DFT results

According to r²SCAN+rVV10, the etch step (*O)3SiF + CF2(g) → (*O)2SiF-CF2-*O (CF2 inserting into the Si-O back bond) on amorphous SiO2 with 4.1 OH per nm² (at a site with one Si that starts bonded to F at 1.56, O at 1.61, O at 1.62 and O at 1.63 Å, whose 1.61 Å bond breaks, 1.45 nm² cell) (remark: one patch of a glass that a learned potential made; one site of one small amorphous model; the surface is metastable, as it has a lower form; charges from the smooth valence density) has a net atomic charge of the reacting Si in the TS from Bader analysis of 3.22 e, a net atomic charge of the reacting O in the TS from Bader analysis of -1.47 e and a net atomic charge of the reacting C in the TS from Bader analysis of 1.21 e.